PET-OMat-S (machine-learned potential) run on TaNbTi4Mo2 (P-4m2) finished: lowest zone-center optical phonon frequency (negative if imaginary) = 87.79 cm^-1
PET-MAD-S 1.6 (machine-learned potential) run on rhombohedral Ti4N3 (R-3m) finished: lowest zone-center optical phonon frequency (negative if imaginary) = 125.3 cm^-1
PBEsol run on La2Ni2SnSiAs2 (P4mm) finished: lowest zone-center optical phonon frequency (negative if imaginary) = 39.96 cm^-1
SevenNet-l3i5 (machine-learned potential) run on rhombohedral Ti2CoCuAl4 (R-3m) finished: lowest zone-center optical phonon frequency (negative if imaginary) = 72.49 cm^-1
MACE-MPA-0 (machine-learned potential) run on hexagonal SnSiMn6Ge4 (P6/mmm) finished: lowest zone-center optical phonon frequency (negative if imaginary) = 51.06 cm^-1
PBEsol run on trigonal CsCrS2O8 (P-3) finished: lowest zone-center optical phonon frequency (negative if imaginary) = 63.44 cm^-1
MACE-MPA-0 (machine-learned potential) run on orthorhombic TiVNiSi3 (Amm2) finished: lowest zone-center optical phonon frequency (negative if imaginary) = 125.6 cm^-1
PBEsol run on Ga4AlInN6 (Cmmm), +1.6% uniaxial strain along [001], other dimensions held finished: lowest zone-center optical phonon frequency (negative if imaginary) = -74.81 cm^-1
PET-OMat-S (machine-learned potential) run on triclinic Ti2Mo8AlNi (P-1) finished: lowest zone-center optical phonon frequency (negative if imaginary) = 89.25 cm^-1
SevenNet-0 (machine-learned potential) run on Na2SiSe3 (Cmc21) finished: lowest zone-center optical phonon frequency (negative if imaginary) = 42.38 cm^-1
PET-MAD-S 1.6+D3(BJ) (machine-learned potential) run on orthorhombic Fr4CuBr3 (Cmmm) (remark: doubtful: it relaxed to a cell whose proportions differ from the given one's by over 8%) finished: lowest zone-center optical phonon frequency (negative if imaginary) = 14.64 cm^-1
PBEsol run on orthorhombic VRhCoNi (Pmmm) finished: lowest zone-center optical phonon frequency (negative if imaginary) = 151.2 cm^-1